Computed values

## ordered Cd0.5Hg0.5S0.5Te0.5 (space group #25)
HSE06 results
energy of formation: -0.4 eV per atom

## ZnSiS3 (space group #148)
PBEsol+D3(BJ) results
energy of formation: -0.7 eV per atom